First-principles data

r2SCAN0 predicts that Ba2Ca7Se3Te6 in Cm, No. 8 (remark: doubtful: it includes the strain energy of another functional's geometry) has an energy of mixing from Ca3SeTe2 and Ba3SeTe2 in the P-3m1 structure of 36.37 meV/atom.